- α-alumina, V_{O}-V_{O}, charge -1, spin 1/2, about Ci symmetry, nucleus: Al with 3 O at 1.88 to 2.06 Å, with the most spin, mean of 2 alike: DD-PBE0 on HSE06 geometries quadrupole coupling eQVzz/h of ²⁷Al -13.8 MHz, net spin on the atom (in its Voronoi cell) 0.188 electrons
- aluminum nitride, P_{Al} defect, charge -3, spin 1/2, about C1 symmetry, nucleus: Al with 4 N at 1.86 to 1.96 Å and 1 P at 2.43 Å, 2.43 Å from the atom with the most spin: DD-PBE0 on HSE06 geometries (remark: this charge is never the stable one) quadrupole coupling eQVzz/h of ²⁷Al -5.61 MHz, net spin on the atom (in its Voronoi cell) 0.080 electrons
- beta-silicon nitride (space group P63/m, hexagonal), Al_{Si}-C_{Si}, charge 0, spin 1/2, about C1 symmetry, nucleus: Al with 4 N at 1.81 to 1.93 Å, part of the defect, 3.33 Å from the atom with the most spin: DD-PBE0 on HSE06 geometries quadrupole coupling eQVzz/h of ²⁷Al 5.64 MHz, net spin on the atom (in its Voronoi cell) -0.001 electrons
- HfSiO4 (space group I41/amd), Al on Si's site, charge 0, spin 1/2, about Cs symmetry, nucleus: Al with 4 O at 1.70 to 1.82 Å, part of the defect, 1.82 Å from the atom with the most spin: DFT-HSE06 (remark: a lower, rearranged state exists; the sign means little, as η is near 1) quadrupole coupling eQVzz/h of ²⁷Al 13.9 MHz, field-gradient asymmetry η 0.92
- alpha-quartz silica, Al_{Si}-As_{Si}, charge -1, spin 1/2, about C1 symmetry, nucleus: Al with 4 O at 1.72 to 1.75 Å, part of the defect, 3.15 Å from the atom with the most spin: r2SCAN on HSE06 geometries (remark: this charge is never the stable one) quadrupole coupling eQVzz/h of ²⁷Al 3.40 MHz, net spin on the atom (in its Voronoi cell) 0.001 electrons
- rutile germanium dioxide, Al_{Ge} defect, charge 0, spin 1/2, about Cs symmetry, nucleus: Al with 6 O at 1.83 to 1.97 Å, part of the defect, 1.97 Å from the atom with the most spin: DFT-HSE06 quadrupole coupling eQVzz/h of ²⁷Al -4.06 MHz, field-gradient asymmetry η 0.07, net spin on the atom (in its Voronoi cell) -0.007 electrons, net s spin on the atom (in its PAW sphere) -0.002 electrons, net p spin on the atom (in its PAW sphere) -0.004 electrons, net d spin on the atom (in its PAW sphere) -0.002 electrons
- tetragonal SrTiO3 (space group I4/mcm), Al on Ti's site, charge +1, spin 1, about C1 symmetry, nucleus: Al with 6 O at 1.87 to 1.94 Å, part of the defect, 1.94 Å from the atom with the most spin: r2SCAN on HSE06 geometries (remark: some of the distortion may be the host's own) quadrupole coupling eQVzz/h of ²⁷Al -1.98 MHz, net spin on the atom (in its Voronoi cell) -0.017 electrons
- disilicon dinitride oxide (space group Cmc21, orthorhombic), Al_{Si}-H_{i}, charge +1, spin 1/2, about C1 symmetry, nucleus: Al with 1 O at 1.68 Å and 3 N at 1.78 to 1.93 Å, part of the defect, 1.88 Å from the atom with the most spin: PBEsol on HSE06 geometries (remark: the sign means little, as η is near 1) quadrupole coupling eQVzz/h of ²⁷Al -11.1 MHz